| Compound | Space group | Functional | Compression modulus [GPa] |
|---|---|---|---|
| Cu<sub>2</sub>GeO<sub>3</sub> | Cc, No. 9 | r2SCAN | 81 |
| Sr<sub>2</sub>CuO<sub>3</sub> | Immm, No. 71 | r2SCAN+U | 108 |